We ran DFT-PBEsol on Sr3ZrTiRuO9 [P3m1] (remark: doubtful: the cell and its end members may not have kept one structure) and found that its formation energy referenced to the P3̄m1 phases of Sr₃Ti₂RuO₉ and Sr₃Zr₂RuO₉ is 1.211 meV atom⁻¹.